Simulation summary

* CdHgZn₂Se₃Te (space group P1, No. 1): DFT (LDA) VRH shear modulus G 21.69 GPa, aggregate Young's modulus Y (VRH) 58.04 GPa, max. Γ phonon freq. (computed cell) 226.3 cm⁻¹, Poisson's ratio (Hill) 0.338, v_L (polycrystal) 3.703 km s⁻¹, polycrystalline transverse sound velocity 1.831 km s⁻¹
* Cs₅F₄Br (space group C2/m, No. 12): PET-MAD-S 1.6 (machine-learned potential) VRH shear modulus G 8.08 GPa, aggregate Young's modulus Y (VRH) 20.85 GPa, Poisson's ratio (Hill) 0.290, v_L (polycrystal) 2.500 km s⁻¹, polycrystalline transverse sound velocity 1.360 km s⁻¹, Θ_D (elastic) 143.5 K
* LaBiV₂O₈ (space group I4̄m2, No. 119): DFT-PBEsol VRH shear modulus G 34.48 GPa, aggregate Young's modulus Y (VRH) 94.23 GPa, max. Γ phonon freq. (computed cell) 871.2 cm⁻¹, enthalpy of mixing ΔH_mix from the I41/amd end members BiVO₄ and LaVO₄ 5.299 meV/atom, Poisson's ratio (Hill) 0.366, v_L (polycrystal) 5.468 km s⁻¹
* TaW₃Ni₂ (space group Fmm2, No. 42): EAM (force field) VRH shear modulus G 126.6 GPa, aggregate Young's modulus Y (VRH) 326.8 GPa, max. Γ phonon freq. (computed cell) 330.9 cm⁻¹, enthalpy of mixing ΔH_mix from the I4/mcm end members W₂Ni and Ta₂Ni -16.46 meV/atom, Poisson's ratio (Hill) 0.291, v_L (polycrystal) 5.140 km s⁻¹
* NiRhCu8 (space group P2/m): PET-OMat-S (machine-learned potential) VRH shear modulus G 59.36 GPa, aggregate Young's modulus Y (VRH) 158.2 GPa, max. Γ phonon freq. (computed cell) 257.1 cm⁻¹, enthalpy of mixing ΔH_mix from the R3̄m end members NiCu₄ and RhCu₄ -3.844 meV/atom, Poisson's ratio (Hill) 0.332, v_L (polycrystal) 5.040 km s⁻¹
* NaBZrO4 (space group I-4): MACE-MPA-0 (machine-learned potential) VRH shear modulus G 21.61 GPa, aggregate Young's modulus Y (VRH) 56.22 GPa, elastic stiffness coefficient c11 95.14 GPa, elastic stiffness coefficient c12 20.45 GPa, elastic stiffness coefficient c13 27.57 GPa, elastic stiffness coefficient c33 82.73 GPa
* InB₃SbAs₃ (space group Pm, No. 6): MACE-MPA-0 (machine-learned potential) VRH shear modulus G 31.51 GPa, aggregate Young's modulus Y (VRH) 83.86 GPa, Poisson's ratio (Hill) 0.331, empirically estimated Vickers hardness 4.758 GPa, v_L (polycrystal) 4.723 km s⁻¹, polycrystalline transverse sound velocity 2.375 km s⁻¹
* CaPtTe (space group I4₁md, No. 109): PET-OMat-S (machine-learned potential) VRH shear modulus G 13.55 GPa, aggregate Young's modulus Y (VRH) 37.93 GPa, elastic stiffness coefficient c11 84.62 GPa, elastic stiffness coefficient c12 40.89 GPa, elastic stiffness coefficient c13 54.04 GPa, elastic stiffness coefficient c33 116.3 GPa
* ordered PbGe₀.₇₅Sn₀.₂₅ (space group P3m1, No. 156): MACE-MPA-0 (machine-learned potential) VRH shear modulus G 6.20 GPa, aggregate Young's modulus Y (VRH) 17.49 GPa, elastic stiffness coefficient c11 39.43 GPa, elastic stiffness coefficient c12 26.95 GPa, elastic stiffness coefficient c13 28.89 GPa, elastic stiffness coefficient c33 52.47 GPa
* LuScTi₂O₇ (space group C2, No. 5): DFT-PBEsol VRH shear modulus G 45.30 GPa, aggregate Young's modulus Y (VRH) 122.4 GPa, max. Γ phonon freq. (computed cell) 850.6 cm⁻¹, enthalpy of mixing ΔH_mix from the C2/m end members Lu₂Ti₂O₇ and Sc₂Ti₂O₇ 2.200 meV/atom, Poisson's ratio (Hill) 0.351, v_L (polycrystal) 6.422 km s⁻¹
* Ti₆Ga₂N (space group P3̄m1, No. 164): PET-OMat-S (machine-learned potential) VRH shear modulus G 69.30 GPa, aggregate Young's modulus Y (VRH) 177.0 GPa, elastic stiffness coefficient c11 224.4 GPa, elastic stiffness coefficient c12 92.82 GPa, elastic stiffness coefficient c13 77.67 GPa, elastic stiffness coefficient c33 245.5 GPa
* WTiSiN (space group Pmm2, No. 25): PET-MAD-S 1.6 (machine-learned potential) VRH shear modulus G 127.1 GPa, aggregate Young's modulus Y (VRH) 320.2 GPa, Poisson's ratio (Hill) 0.260, v_L (polycrystal) 6.628 km s⁻¹, polycrystalline transverse sound velocity 3.774 km s⁻¹, Θ_D (elastic) 534.7 K
* KNa₂Bi (space group Fm3̄m, No. 225), at the lattice parameters of KNa₂Sb: PET-OMat-S (machine-learned potential) VRH shear modulus G 12.26 GPa, aggregate Young's modulus Y (VRH) 30.66 GPa, elastic stiffness coefficient c11 30.96 GPa, elastic stiffness coefficient c12 15.22 GPa, elastic stiffness coefficient c44 16.51 GPa, Poisson's ratio (Hill) 0.250
* CoFe2Cu2 (space group P2/m): PET-OMat-S (machine-learned potential) VRH shear modulus G 62.69 GPa, aggregate Young's modulus Y (VRH) 166.5 GPa, max. Γ phonon freq. (computed cell) 275.9 cm⁻¹, Poisson's ratio (Hill) 0.328, v_L (polycrystal) 5.358 km s⁻¹, polycrystalline transverse sound velocity 2.712 km s⁻¹
* ordered Na₀.₅Li₀.₅H (space group P4/mmm, No. 123): DFT-PBEsol VRH shear modulus G 27.15 GPa, aggregate Young's modulus Y (VRH) 62.06 GPa, max. Γ phonon freq. (computed cell) 1009 cm⁻¹, enthalpy of mixing ΔH_mix from the Fm3̄m end members LiH and NaH 66.07 meV/atom, Poisson's ratio (Hill) 0.143, v_L (polycrystal) 7.395 km s⁻¹
* CaCuAs (space group P63/mmc): PET-OMAD-S (machine-learned potential) VRH shear modulus G 45.14 GPa, aggregate Young's modulus Y (VRH) 110.5 GPa, elastic stiffness coefficient c11 166.5 GPa, elastic stiffness coefficient c12 47.40 GPa, elastic stiffness coefficient c13 32.39 GPa, elastic stiffness coefficient c33 82.44 GPa